Computed values

| formula | space group | system | theory | remark | γ_surf [J m-2] |
|---|---|---|---|---|---|
| CuRh₅(010) | #12 | 3.8-Å-thick slab | BEEF-vdW | doubtful: it includes the strain energy of another functional's geometry | 2.17 |
| CrMnAl2 | P4mm | (110) surface, 4.1 Å film | vdW-DF2 | doubtful: it includes the strain energy of another functional's geometry | 1.59 |